First-principles data

| Compound | Symmetry | measured | Functional | Result |
|---|---|---|---|---|
| InAl4P3As2 | R3m | - | PET-OMat-S (machine-learned potential) | stiffness matrix element C44 35.07 GPa; Hill-averaged Poisson ratio 0.263; Vickers hardness predicted by an empirical model 5.999 GPa; longitudinal wave speed cL in a polycrystal 6.056 km/s; polycrystalline transverse sound velocity 3.435 km/s; elastic-constant Debye temperature TD 400.1 K |
| GeSSe | P3m1 | - | MACE-MPA-0+D3(BJ) (machine-learned potential) | stiffness matrix element C44 6.92 GPa; Hill-averaged Poisson ratio 0.311 |
| rhombohedral cadmium metastannate | #155 | CdSnO3 (perovskite structure, Pnma): longitudinal speed of sound = 6.33 km/s (polycrystal), transverse speed of sound = 3.38 km/s (polycrystal) | MACE-MPA-0 (machine-learned potential) | stiffness matrix element C44 45.90 GPa; Hill-averaged Poisson ratio 0.346; longitudinal wave speed cL in a polycrystal 5.388 km/s; polycrystalline transverse sound velocity 2.611 km/s; elastic-constant Debye temperature TD 368.1 K |
| chalcopyrite lithium indium telluride | - | - | GGA-PBEsol | stiffness matrix element C44 14.82 GPa; Hill-averaged Poisson ratio 0.324; longitudinal wave speed cL in a polycrystal 2.867 km/s; polycrystalline transverse sound velocity 1.462 km/s; elastic-constant Debye temperature TD 153.0 K |